First-principles data

initially clean RuAl(110) after adsorption of 4.0 H atoms per nm², reaction 1/2 H2(g) → H(surface), surface unit cell of 1.00 nm²; RPBE//r2SCAN+rVV10 (remark: r2SCAN+rVV10 missed its lab check; r2SCAN+rVV10's magnetism here may be an artefact); mean reaction energy (from zero up to this coverage): -0.55 eV; mean reaction energy (from 1.0 per nm² up to this coverage): -0.57 eV
clean Ru(0001), band of the bend of CH bonded to two C and Ru (mixed with the bend of NH bonded to C and Ru; C-C stretch of CH bonded to two C and Ru; the 7th highest in wavenumber of 7 such; 5 modes per cell) at the reacting site after the step aniline → NHPh* + H* (aniline dissociates at a bond to H), 1.0 nm² supercell; GGA-PBEsol (remark: not checked against measurements; the product may have lower forms); infrared intensity (per cell, field normal to the surface): 51 km/mol
interstitial As at the Σ13 (510)[001] symmetric tilt grain boundary in diamond-cubic Si, charge 0e, solute coverage 1/1.51 nm⁻²; GGA-PBEsol (remark: not checked against measurements); segregation energy from an interstitial site in bulk Si (negative if bound) (most stable site): -1.89 eV
dehydrated a-SiO$_2$ (strained, exposed Si sites, 1.4 free OH nm⁻²), C atom (bonded to 3 H and C) of intact adsorbed BuNH2, θ = 0.69 nm⁻²; PBEsol ΔSCF on r2SCAN+rVV10 geometries (remark: its lab check passed, but had no case like this; one small patch, and a learned potential made the glass; the surface is metastable, as it has a lower form); core-level C 1s binding energy (from the vacuum level of the adsorbate-free surface, calibrated to one measured line): 290.37 eV
H_i in a-In-Ga-Zn-O (In:Ga:Zn = 1:3:2), Q = +1, μ$_3$-hydroxo, r(Zn–O) = 2.04, 2.36 Å, r(In–O) = 2.13 Å, shortest r(H···O′) = 2.23 Å; r²SCAN (remark: a learned potential made the glass; this method's wavenumbers just missed their lab check); harmonic O-H stretch wavenumber: 3644 cm-1; O-H bond length: 0.971 Å; Bader charge of H: 0.58 e
CO adsorbed on bare GaAs(110), coverage 0.74 per nm², intact; r2SCAN+rVV10; deformation energy of the surface: 0.06 eV; deformation energy of the adsorbate: 0.00 eV; interaction energy of the deformed adsorbate and surface: -0.55 eV; nonlocal dispersion term of the adsorption energy: -0.12 eV; zero-point energy change on adsorption: 0.05 eV; highest harmonic wavenumber of the adsorbate: 2163 cm-1
GaEt3 adsorbed on bare monoclinic ZrO2(-111), molecular adsorbate, areal density 0.75 nm⁻²; r2SCAN+rVV10; net Bader charge on the adsorbate: -0.04 e; vacuum level shift on adsorption: 0.01 eV
β-Si$_3$N$_4$, interstitial Ta (Ta$_{i}$), charge +3, spin 1, about S6 symmetry, nucleus: Si with 4 N at 1.72 to 1.75 Å, 4.55 Å from the atom with the most spin, mean of 6 alike; HSE (remark: the isotropic part lacks core polarization); principal ²⁹Si hyperfine value (smallest in size): -0.16 MHz; principal ²⁹Si hyperfine value (middle in size): -0.34 MHz; principal ²⁹Si hyperfine value (largest in size): -0.65 MHz
bixbyite In$_2$O$_3$, O-vacancy-assisted migration of O-site N, path: the lowest for long-range travel, charge +1; GGA-PBEsol (remark: a rival form or path lies close; not checked against measurements); migration volume (positive if pressure raises the barrier): 4.0 Å³; slope of the migration barrier with tensile biaxial strain in the (001) plane (minimum over orientations): -94 meV/%; slope of the migration barrier with tensile biaxial strain in the (001) plane (maximum over orientations): -2 meV/%; slope of the migration barrier with tensile strain under uniaxial stress along [110] (minimum over orientations): -54 meV/%; slope of the migration barrier with tensile strain under uniaxial stress along [110] (maximum over orientations): 8 meV/%
a 3-atom W cluster on monolayer 1T-PtSe2, lowest form found, unreacted with the surface; rev-vdW-DF2 (remark: the same calculation in r2SCAN+rVV10 missed its lab check; includes a reaction with the surface; rests on an intact structure that is metastable against reacting with the surface; the flat form isn't level); binding energy per atom against isolated adatoms (positive if bound): -2.06 eV; energy to detach one atom as an isolated adatom: -0.16 eV
clean Rh(111), ordered monolayer of the thiol C12H26S (R-SH → RS* + ½ H2, R = dodecyl), coverage 4.6 molecules nm⁻², 2 per surface cell; rev-vdW-DF2 (remark: this kind of calculation missed its lab check); monolayer thickness (from the uncoated surface's top atom to the molecules', not counting H): 14.2 Å
melt-quenched amorphous InGaZnO$_4$ (quench rate 270 K/ps), O atom (bonded to 1 In, 1 Ga and 2 Zn; to 2 In, 1 Ga and 1 Zn without the defect; 3.87 Å from the defect) at interstitial H (charge +1; as a hydroxyl; nearest metals Zn at 2.4 Å, Zn at 2.5 Å, Zn at 2.6 Å, Ga at 2.6 Å and In at 2.6 Å); r²SCAN (remark: such values missed their lab check; a learned potential made the glass; the sign means little, as η is near 1); quadrupole coupling C_Q of ¹⁷O: -2.61 MHz; field-gradient asymmetry η: 0.99